Calculated properties

| Compound | Symmetry | Method | Remark | ΔHf [eV atom⁻¹] |
|---|---|---|---|---|
| Zr4RuRh | P4/mmm | MS-B86bl | - | -0.51 |
| KTlCdSnS4 | I222 | DFT-LDA | doubtful: it includes the strain energy of another functional's geometry | -0.70 |
| Mg2ZnSe2Te | Cmc21 | WC | doubtful: it includes the strain energy of another functional's geometry | -0.91 |
| CoPt6Al | P4/mmm | r²SCAN | - | -0.42 |
| In2B2PAs3 | Cm | GGA-PBEsol | - | 0.18 |
| 2H-BaNiO3 | P63/mmc | r²SCAN | - | -1.96 |
| ZrRuSi | Pnma | LAK | doubtful: it includes the strain energy of another functional's geometry | -0.97 |
| HfSn3S6Se2 | C2 | SevenNet-l3i5 (machine-learned potential) | - | -0.64 |